Q: What does DFT-PBEsol give for MnFe (P-3m1)?
A: The volume is 10.2 Å³/atom.

Q: What does DFT-r2SCAN give for the tetragonal YNi2B2C (100) surface (I4/mmm) (7.0 Å slab)?
A: The density of states within about 0.2 eV of the Fermi level is 0.447 states/eV per atom.

Q: What does DFT-r2SCAN give for the trigonal Y3PS2 (11-20) surface (P-3m1) (7.8 Å slab)?
A: The work function is 2.91 eV.

Task: estimate the DFT-PBEsol result for the point defect V_{Pt}⁰ (next to 2 Cr, 8 Pt and 2 Sb) in tetragonal CrPt6Sb (P4/mmm) (pure-element reservoirs, 32-atom supercell).
Answer: defect formation energy 0.91 eV

Q: What does DFT-r2SCAN give for the point defect H_{i}⁰ in monoclinic BaLaFeBiO6 (Cm) (cell size N_atoms = 30)?
A: The largest shift of a host atom is 0.360 Å.

Q: What does rVV10 give for the point defect As_{Te} (site 1 of 4) in monoclinic ZrSeTe (Cm) (1/12 substitution)?
A: The density of states within about 0.4 eV of the Fermi level is 0.229 states/eV per atom.

Q: What does Stillinger-Weber (force field) give for Cd3Hg2S2Te3 (Cm)?
A: The bulk modulus is 50 GPa.

Q: What does DFT-PBEsol give for hexagonal CaIn2 (P63/mmc)?
A: The volume is 26.2 Å³/atom.

Q: What does DFT-HSE06 give for the point defect Cd_{Sn} in tetragonal PtPd9Sn2 (P4/mmm) (1/4 substitution)?
A: The density of states within about 0.4 eV of the Fermi level is 0.572 states/eV per atom.

Q: What does AM05 give for the scheelite LuVO4 (101) surface (9.0 Å slab) (remark: doubtful: it includes the strain energy of another functional's geometry)?
A: The surface energy is 0.98 J/m2.

Task: estimate the mBEEF result for Pt substituting for Ni (6-fold site) in CoPdNi2Si4 (Pm) (12.5% Pt).
Answer: density of states within about 0.4 eV of the Fermi level 0.259 states/eV per atom

Q: What does DD-RSH-CAM give for the point defect Zn_{i}⁰ in trigonal MgZn5S5Te (P3m1) (cell size N_atoms = 48)?
A: The calculated widest gap near the Fermi level is 1.272 eV and the calculated gap between filled and empty levels is 1.272 eV.